Calculated properties

When the gas-phase abstraction Si(CH3)4 + CH3 → Si(CH2)(CH3)3 + CH4 is calculated with PBE0-D3(BJ)//ωB97X-D3(BJ), the molar reaction enthalpy ΔrH at T = 298 K is -14.7 kJ mol⁻¹.

We ran CCSD(T)//ωB97X-D3(BJ) on gas-phase ligand exchange between SnH₃Cl and SiH₄ to form SnH₄ and SiH₃Cl (remark: not checked against measurements) and found that its molar reaction enthalpy ΔrH at T = 298 K is -1.0 kJ mol⁻¹.

When the reaction of TaCl₅ with PH₃ to form Ta(PH₂)Cl₄ and HCl in the gas phase is calculated with PW6B95-D3(BJ)//ωB97X-D3(BJ) (remark: the same calculation in ωB97M-V missed its lab check on transition metals' reaction enthalpies), the molar reaction enthalpy ΔrH at T = 298 K is 82.0 kJ mol⁻¹.

We ran PW6B95-D3(BJ)//ωB97X-D3(BJ) on the gas-phase oxidative addition Pt(CH3)2 + SiHCl3 → PtH(SiCl3)(CH3)2 (remark: the same calculation in ωB97M-V missed its lab check on transition metals' reaction enthalpies; a species has a lower, rearranged form; the bond is only partly broken in the product) and found that its molar reaction enthalpy ΔrH at T = 298 K is -94.1 kJ mol⁻¹.